{"formula": "gaseous LaCl2Br", "case": "name: bromodichlorolanthanum", "xc": "CCSD(T)//ωB97X-D3(BJ)", "first vertical ionization energy [eV]": 10.64}
{"formula": "gaseous MoCl3(NEt2)", "case": "name: trichloro(diethylamido)molybdenum", "xc": "r2SCAN-D4//ωB97X-D3(BJ)", "remark": "not checked against measurements", "first vertical ionization energy [eV]": 7.45, "first adiabatic ionization energy [eV]": 7.12, "EA_v [eV]": 1.03, "electron affinity (adiabatic) [eV]": 1.93, "vertical electron detachment energy of the anion [eV]": 2.70}
{"formula": "gaseous Se(CF3)2", "case": "name: bis(trifluoromethyl)selenium", "xc": "ωB97M-V//ωB97X-D3(BJ)", "first vertical ionization energy [eV]": 10.48}
{"formula": "gaseous TaCl4(dmae)", "case": "name: tetrachloro(2-dimethylaminoethoxo)tantalum", "xc": "PBE0-D3(BJ)//ωB97X-D3(BJ)", "remark": "not checked against measurements", "first vertical ionization energy [eV]": 9.81, "first adiabatic ionization energy [eV]": 9.17, "EA_v [eV]": 1.51, "electron affinity (adiabatic) [eV]": 1.82, "vertical electron detachment energy of the anion [eV]": 2.10}
{"formula": "gaseous NBr3", "case": "name: nitrogen tribromide", "xc": "PBE0-D3(BJ)//ωB97X-D3(BJ)", "first vertical ionization energy [eV]": 9.55}
{"formula": "gaseous Zn(NCO)", "case": "name: (isocyanato)zinc", "xc": "CCSD(T)//ωB97X-D3(BJ)", "remark": "not checked against measurements", "first vertical ionization energy [eV]": 9.15, "first adiabatic ionization energy [eV]": 8.87, "EA_v [eV]": 2.02, "electron affinity (adiabatic) [eV]": 2.28, "vertical electron detachment energy of the anion [eV]": 2.84}
{"formula": "gaseous MoO3", "case": "name: molybdenum trioxide", "xc": "r2SCAN-D4//ωB97X-D3(BJ)", "remark": "not checked against measurements", "first vertical ionization energy [eV]": 11.27, "EA_v [eV]": 2.84, "electron affinity (adiabatic) [eV]": 3.04, "vertical electron detachment energy of the anion [eV]": 3.22}
{"formula": "gaseous Co(EtCp)", "case": "name: (ethylcyclopentadienyl)cobalt", "xc": "PBE0-D3(BJ)//ωB97X-D3(BJ)", "first vertical ionization energy [eV]": 6.41, "first adiabatic ionization energy [eV]": 6.40}